Formula; Space group; Case; Functional; Energy gap Eg including the 4f states at the r2SCAN+U level [eV]
RbLaEuF6; P-62c; -; r2SCAN+U, with Eu²⁺ and U = 5 eV; 3.30
YbNaSi2O6; C2/c, monoclinic; U: 5, valence: 3; r2SCAN+U, with Yb³⁺ and U = 5 eV; 3.50